DFT results

Nd₅GaTe₄ (I4/m) / r2SCAN+rVV10 (remark: 4f moments left out) / total magnetic moment per atom 0.00 μ_B/atom
Ca₂ZrTiSi₂O₁₀ (P1̄) / PBE0 / ΔH_f -3.25 eV atom⁻¹
Y₄BSe₃ (R3̄m) / r²SCAN / width of the photon-energy interval showing hyperbolic behaviour 0.00 eV / chroma √(a*² + b*²) 14 / perceptual lightness L* 63 / colour coordinate a* 5 / yellowness (b*) 13 / minimum ħω_p over polarizations 2.27 eV
ilmenite-type zinc metagermanate (R3̄) / HSE06 / theoretical minimum direct energy gap 4.64 eV / theoretical fundamental gap including spin–orbit effects 4.45 eV / density 6.25 g/cm^3 / formation energy with respect to competing phases 37 meV per atom
cadmium pyroantimonate (Fd3̄m), (2 1 1) face / r²SCAN / electron work function 6.96 eV
MgHgTe₂ (R3m) / DD-r2SCANH with spin-orbit coupling / theoretical energy band gap 0.91 eV
ScV₂O₆ (Cm) / Boltzmann equation in the hybrid HSE06 / coherence fraction κ_C/κ_L at 300 K (HSE06, BTE) 17.29 % / mean relative phonon linewidth at 300 K (BTE, HSE06) 4.40 %
orthorhombic zinc silicon nitride (Pna2₁), carriers: electrons / HSE06 / HSE06 conduction-band effective mass in the light-mass direction 0.34 m₀ / maximum eigenvalue of the electron effective mass tensor at the HSE06 level 0.39 m₀ / assured DOS mass m_d* for electrons from HSE06 0.35 m₀ / electron Fermi-surface complexity factor calculated with the HSE06 hybrid functional 1 / assured Fermi surface complexity factor for electrons from HSE06 1 / minimum vertical separation between the two lowest conduction bands near the CBM (HSE06) 1.92 eV
YSc₂N₃ (P3̄m1) / HSE06 / κ_L along a at 300 K (HSE06, BTE) 16.77 W/mK / b-axis lattice thermal conductivity at 300 K (HSE06, phonon BTE) 16.77 W/mK / HSE06 κ_ph(300 K) along the crystallographic c axis from the Peierls–Boltzmann equation 15.06 W/mK / phonon mean-free-path at a normalised accumulated thermal conductivity of 0.5 at 300 K (Peierls–Boltzmann equation, HSE06) 36.8 nm / mean phonon thermal conductivity κ_ph at 300 K for isotopically pure material (Boltzmann transport, HSE06) 16.20 W/mK / Γ_4ph/Γ_total of heat-carrying phonons (HSE06, 300 K) 5.8 %
Sr₃Ga₄O₉ (P1̄) / r²SCAN / theoretical energy band gap 3.55 eV
CaLaGa₃S₇ (P2₁), element: S, site: S3 / the Bethe-Salpeter equation for an X-ray absorption spectrum (on r2SCAN's bands) (remark: at one of S's 7 sites) / X-ray absorption cross section at the first maximum of the sulfur K edge from the Bethe–Salpeter equation 0.22 Mb
NaIn₂As₂ (C2/m) / r2SCAN+rVV10 / density 5.26 g/cm^3 / formation energy with respect to competing phases 95 meV per atom / cohesive energy (E_coh) 2.84 eV atom⁻¹ / total density of states (TDOS) at E_F 0.17 per eV per atom
SrNi₄O₈ (R3̄m) / r2SCANh / total magnetic moment per atom 0.00 μ_B/atom
LaCuTe₂ (P2₁/c) / r²SCAN / ΔH_f -1.19 eV atom⁻¹
MgTe (F-43m) / r²SCAN / optical dielectric constant 4.96 / min. optical phonon freq. (Γ point) 238 1/cm / maximum zone-center phonon frequency with LO-TO splitting 288 1/cm
Ca₃Ni₂Zn₂P₄ (P3̄m1) / r²SCAN / density 4.08 g/cm^3 / formation energy with respect to competing phases 38 meV per atom / cohesive energy (E_coh) 3.84 eV atom⁻¹ / total density of states (TDOS) at E_F 0.35 per eV per atom